First-principles data

Crystal; System; Theory; a_iso(¹⁴N) [MHz]; ¹⁴N anisotropic hyperfine constant b (A∥ = a + 2b) [MHz]; Quadrupolar coupling constant C_Q for nitrogen-14 [MHz]; ∫(ρ↑ − ρ↓) dV over the atom's Voronoi cell [electrons]
wurtzite AlN; Hf-for-Al substitution (Hf_Al), charge 0, spin 1/2, about Cs symmetry, nucleus: N with 4 Al at 1.87 to 1.90 Å, 3.55 Å from the atom with the most spin; DD-PBE0 on HSE06 geometries; 24.6; 1.68; 0.14; 0.047